Crystal & System & Functional & Remark & Lower-bound estimate of the decadic logarithm of the uptake-rate ratio of TiN(100) to SiO$_2$ at 150 °C & Lower-bound estimate of the decadic logarithm of the uptake-rate ratio of TiN(100) to SiO$_2$ at 250 °C & Upper limit of the base-10 logarithm of the uptake rate on TiN(100) relative to SiO$_2$ at 150 °C & Upper limit of the base-10 logarithm of the uptake rate on TiN(100) relative to SiO$_2$ at 250 °C \\
\hline
pristine TiN(100) against an amorphous SiO$_2$ surface carrying 4.1 OH groups per nm² & initial uptake of (1-ethyl-1,4-cyclohexadiene)(ethylbenzene)ruthenium after the inhibitor acetic acid (100 Pa; a layer with a one-molecule gap in each cell wherever it stays), p$_{precursor}$ = 10 Pa & transition-state theory on r2SCAN+rVV10 (no better than guessing on published processes) & this method missed its lab check on sticking probabilities; first steps on ideal surfaces, not a film's selectivity; one patch of a glass that a learned potential made; the limits are for a further step that takes 1 s or no time; the reference surface relaxed to a lower form; the slab has a lower form; this approach missed its lab check on selectivity; uptake on SiO2 is rough; uptake on TiN(100) is rough & -11.6 & -9.2 & -7.0 & -2.8 \\